Compound, Symmetry, Method, Mean density of states in a window of roughly ±0.2 eV centred on EF [states/eV per atom]
tetragonal MoTa6, I4/mmm, PBEsol, 1.214